Simulation summary

Task: estimate the rev-vdW-DF2 result for Sn in place of one Si atom in the top plane of the Si-terminated C54-TiSi2(111) surface (axes a < b < c) (remark: this method missed its lab check on pure metals; the clean surface is partly reconstructed).
Answer: energy to substitute tin for silicon, with solid α-tin and solid silicon as reservoirs -0.28 eV and segregation energy relative to the equivalent site 4.4 Å below the surface (negative if this site is favored) -1.58 eV

Task: estimate the B3LYP-D4/C-PCM with no outer waters result for [MoO2F2(OH)]− in water (distorted trigonal bipyramidal, singlet).
Answer: max. harmonic vib. freq. 3772 cm^-1

Q: What does r²SCAN+rVV10//rev-vdW-DF2 give for the reaction AlH(CH3)2Cl* + RuCl(CO)3* → Ru(CH3)Cl(CO)3* + AlH(CH3)Cl* on Al-terminated RuAl(100) (remark: the same calculation in rev-vdW-DF2 missed its lab check)?
A: The E_TS − E_IS, with the reactants adsorbed separately as the initial state is 2.03 eV.

Q: What does DFT (LDA) give for single-layer CuInP2S6 with the CuInP2S6 structure (in a form that is antipolar, with alternate rows of cells reversed, on the polar form's lattice) (remark: not checked against measurements)?
A: The total energy minus that of the polar form is -4.8 meV per 10-atom cell.

Q: What does DFT (r2SCAN) give for an extra Al atom in amorphous Ta3N5 (charge +3, mean over cells' lowest sites) (remark: a learned potential made the glass)?
A: The q_Bader(Al) is 2.51 e and the total magnetic moment is 0 Bohr magnetons.

Task: estimate the r²SCAN+rVV10 on rev-vdW-DF2 geometries result for an ordered monolayer of the phosphonic acid C6H7O3P (R-PO(OH)2 → RPO3H* + H*, R = phenyl, H* on a surface anion) on HfO2(001) (monoclinic, clean surface) (3.79 molecules per square nanometre, with 2 in the computational cell) (remark: not checked against measurements; includes a rearrangement of the surface).
Answer: energy change per molecule on reaction of the gas with the uncoated surface (negative if energy is released) -4.09 eV

Task: estimate the r²SCAN on HSE06 geometries result for a pair made of N replacing O and F replacing O in IGZO (#10) (Ga and Zn ordered in rows, charge +1, spin 1/2, on the O site with 2 Ga and 2 Zn at a mean 2.03 Å and the O site with 3 In and 1 Zn at a mean 2.12 Å, about Cs symmetry, nucleus: Zn with 3 O at 1.94 to 2.15 Å, 1 N at 1.95 Å and 1 F at 2.20 Å, 1.95 Å from the atom with the most spin) (remark: the isotropic part lacks core polarization).
Answer: isotropic hyperfine coupling constant of ⁶⁷Zn -30.6 MHz and ⁶⁷Zn anisotropic hyperfine constant b (A∥ = a + 2b) -1.72 MHz

Q: What does RPBE//rev-vdW-DF2 give for H abstraction from adsorbed cyclo[C(CH2CH3)CH2CH2CH2CH] giving adsorbed cyclo[C(CH2CH3)CH2CH2CHCH] and adsorbed H on Ni-terminated δ-Ni2Si(100) (b < a < c setting)?
A: The activation energy from the adsorbed reactant is 0.93 eV and the transition-state energy relative to the gas-phase reactant is 0.75 eV.